DFT results

BN (boron nitride) (space group F4̄3m, No. 216), vacancy-vacancy pair (V_{N}–V_{B}), charge +1, spin 1/2, about Cs symmetry, nucleus: B with 4 N at 1.52 to 1.59 Å, 1.52 Å from the atom with the most spin; hybrid DFT (HSE06); C_Q(¹¹B): 0.43 MHz; EFG asymmetry parameter η: 0.26; integrated spin magnetization in the atom's Voronoi volume: -0.008 electrons; N_s↑ − N_s↓ in the atom's PAW sphere: -0.004 electrons; site-projected net spin of p character (PAW sphere): -0.013 electrons